Calculated properties

Calculations on CoTi4Se8 (C2/m, No. 12) with r²SCAN yield a ħω_p of 1.90 eV, a vF,rms of 2.86 ×10⁵ m/s, an interconnect figure of merit ρλ of 40.4 ×10⁻¹⁶ Ω m², a smallest principal plasma frequency of 1.11 eV, a maximum plasma frequency of 2.23 eV and a ρλ product along the best axis of 29.9 ×10⁻¹⁶ Ω m². Calculations on ErPdCu4 (F-43m, No. 216) with r²SCAN yield a ħω_p of 4.91 eV, a vF,rms of 4.43 ×10⁵ m/s and an interconnect figure of merit ρλ of 11.0 ×10⁻¹⁶ Ω m². Calculations on In2Ga4Al (Cmmm, No. 65) with r²SCAN yield a ħω_p of 9.43 eV, a vF,rms of 13.0 ×10⁵ m/s, an interconnect figure of merit ρλ of 7.71 ×10⁻¹⁶ Ω m², a smallest principal plasma frequency of 8.56 eV, a maximum plasma frequency of 10.16 eV and a ρλ product along the best axis of 6.87 ×10⁻¹⁶ Ω m². Calculations on Ba4Au9Al13 (P-6m2, No. 187) with r²SCAN yield a ħω_p of 3.65 eV, a vF,rms of 5.07 ×10⁵ m/s, an interconnect figure of merit ρλ of 19.8 ×10⁻¹⁶ Ω m², a smallest principal plasma frequency of 2.48 eV, a maximum plasma frequency of 5.26 eV and a ρλ product along the best axis of 10.0 ×10⁻¹⁶ Ω m². With r²SCAN, we obtain for W3Al (Pm-3n) a ħω_p of 4.64 eV, a vF,rms of 5.72 ×10⁵ m/s and an interconnect figure of merit ρλ of 13.3 ×10⁻¹⁶ Ω m². Calculations on ZrRhGa (P-62m, No. 189) with r²SCAN yield a ħω_p of 3.17 eV, a vF,rms of 3.35 ×10⁵ m/s, an interconnect figure of merit ρλ of 18.4 ×10⁻¹⁶ Ω m², a smallest principal plasma frequency of 2.37 eV, a maximum plasma frequency of 4.34 eV and a ρλ product along the best axis of 11.2 ×10⁻¹⁶ Ω m². Calculations on SrY5Te6 (C2/m, No. 12) with r2SCAN+rVV10 yield a ħω_p of 3.86 eV, a vF,rms of 5.92 ×10⁵ m/s, an interconnect figure of merit ρλ of 20.8 ×10⁻¹⁶ Ω m², a smallest principal plasma frequency of 3.37 eV, a maximum plasma frequency of 4.34 eV and a ρλ product along the best axis of 17.0 ×10⁻¹⁶ Ω m². Calculations on NaEuO2 (C2/c) with r²SCAN yield a ħω_p of 0.22 eV, a vF,rms of 0.84 ×10⁵ m/s, an interconnect figure of merit ρλ of 942 ×10⁻¹⁶ Ω m², a smallest principal plasma frequency of 0.16 eV, a maximum plasma frequency of 0.25 eV and a ρλ product along the best axis of 717 ×10⁻¹⁶ Ω m². With r²SCAN, we obtain for Pd2Ag (I4/mmm, No. 139) a ħω_p of 5.78 eV, a vF,rms of 5.43 ×10⁵ m/s, an interconnect figure of merit ρλ of 9.23 ×10⁻¹⁶ Ω m², a smallest principal plasma frequency of 5.10 eV, a maximum plasma frequency of 6.09 eV and a ρλ product along the best axis of 7.96 ×10⁻¹⁶ Ω m². Calculations on CuPtTe4 (P2/m, No. 10) with r2SCAN+rVV10 yield a ħω_p of 4.61 eV, a vF,rms of 6.35 ×10⁵ m/s, an interconnect figure of merit ρλ of 15.8 ×10⁻¹⁶ Ω m², a smallest principal plasma frequency of 4.55 eV, a maximum plasma frequency of 4.69 eV and a ρλ product along the best axis of 15.2 ×10⁻¹⁶ Ω m². Calculations on SrMgPtGa2 (Imm2, No. 44) with r²SCAN yield a ħω_p of 5.06 eV, a vF,rms of 6.17 ×10⁵ m/s, an interconnect figure of merit ρλ of 13.2 ×10⁻¹⁶ Ω m², a smallest principal plasma frequency of 4.49 eV, a maximum plasma frequency of 5.60 eV and a ρλ product along the best axis of 12.4 ×10⁻¹⁶ Ω m². Calculations on Mg4AuGe (P4/mmm, No. 123) with r²SCAN yield a ħω_p of 5.18 eV, a vF,rms of 8.41 ×10⁵ m/s, an interconnect figure of merit ρλ of 16.1 ×10⁻¹⁶ Ω m², a smallest principal plasma frequency of 5.14 eV, a maximum plasma frequency of 5.25 eV and a ρλ product along the best axis of 16.1 ×10⁻¹⁶ Ω m².